Computed values

Task: estimate the transition-state theory on RPBE//r2SCAN+rVV10 result for the reaction O-SiH3* + HCOOH → O-SiH2(O2CH)* + H2 (co-reactant's ligand exchange; following O-H* + SiH3(NiPr2) → O-SiH3* + HNiPr2; the grafted Si is bonded to one O of the surface) on hydroxylated α-cristobalite SiO2(101) (single silanols, 4.9 OH/nm²) (calculated in a cell of 1.63 square nanometers) (remark: r2SCAN+rVV10 missed its lab check on barriers).
Answer: log_10 r for barrier crossing from the gas phase (r in s⁻¹ per unoccupied site, p = 1 Torr, T = 100 °C) -15.1, log_10 r for barrier crossing from the gas phase (r in s⁻¹ per unoccupied site, p = 1 Torr, T = 200 °C) -11.9, log_10 r for barrier crossing from the gas phase (r in s⁻¹ per unoccupied site, p = 1 Torr, T = 300 °C) -9.8, log_10 r for barrier crossing from the gas phase (r in s⁻¹ per unoccupied site, p = 1 Torr, T = 400 °C) -8.3, log10 of the rate constant (s⁻¹) for reaction from the adsorbed state at 100 °C -7.3 and log10 of the rate constant (s⁻¹) for reaction from the adsorbed state at 200 °C -3.4